[MACE-MPA-0 (machine-learned potential)] Cu2CdSiS2Se2 (Fmm2), (110)-oriented surface, d_slab = 11.1 Å: specific surface energy = 0.49 J m-2
[HISS] AgZn2AlSe4 (I-42m), (100)-oriented surface, d_slab = 8.6 Å (remark: doubtful: it includes the strain energy of another functional's geometry): specific surface energy = 0.64 J m-2
[DFT (r2SCAN)] InAl4As2Sb3 (Cm), (010)-oriented surface, d_slab = 4.3 Å: specific surface energy = 0.51 J m-2
[DFT (r2SCAN)] Hg2ZnTe3 (P3m1), (11-20)-oriented surface, d_slab = 9.0 Å: specific surface energy = 0.15 J m-2
[hybrid DFT (HSE06)] AgP3O8 (C2/m), (110)-oriented surface, d_slab = 8.2 Å: specific surface energy = 0.01 J m-2
[DFT (r2SCAN)] PtIn5 (P2_1/m), (100)-oriented surface, d_slab = 4.2 Å: specific surface energy = 0.63 J m-2
[DFT (LDA)] YAuAgIn (F-43m), (110)-oriented surface, d_slab = 7.3 Å (remark: doubtful: it includes the strain energy of another functional's geometry): specific surface energy = 1.43 J m-2
[PET-OMat-S+D3(BJ) (machine-learned potential)] Li2HCl (R-3m), (11-20)-oriented surface, d_slab = 15.0 Å: specific surface energy = 0.47 J m-2
[hybrid DFT (HSE06)] KMgSbCl6 (P312), (11-20) surface, 10.0 Å film: specific surface energy = 0.13 J m-2
[DFT (r2SCAN)] Ba2CuZn (P6_3/mmc), (10-10)-oriented surface, d_slab = 3.9 Å: specific surface energy = 0.62 J m-2
[DFT (LDA)] CoCu2Al3 (P3m1), (11-20)-oriented surface, d_slab = 8.2 Å (remark: doubtful: it includes the strain energy of another functional's geometry): specific surface energy = 1.65 J m-2
[PBEsol+D3(BJ)] copper aluminum diselenide (P4_2/m), (101)-oriented surface, d_slab = 12.5 Å (remark: doubtful: it includes the strain energy of another functional's geometry): specific surface energy = 0.58 J m-2
[DFT (PBEsol)] Ag2CuSnSe4 (I-42m), (100)-oriented surface, d_slab = 11.4 Å: specific surface energy = 0.53 J m-2
[DFT (PBEsol)] ZrIrAs (P-62m), (10-10) surface, 5.7 Å film (remark: doubtful: the cells may differ in a second way, such as a distortion that only some of them made, so their differences needn't come from the stated change): specific surface energy = 2.00 J m-2
[hybrid DFT (HSE06)] Ta2V2CN3 (P3m1), (11-20) surface, 6.2 Å film (remark: doubtful: it includes the strain energy of another functional's geometry): specific surface energy = 1.23 J m-2
[optPBE-vdW] Na2CrO4 (I-42m), (100) surface, 8.3 Å film (remark: doubtful: it includes the strain energy of another functional's geometry): specific surface energy = 0.40 J m-2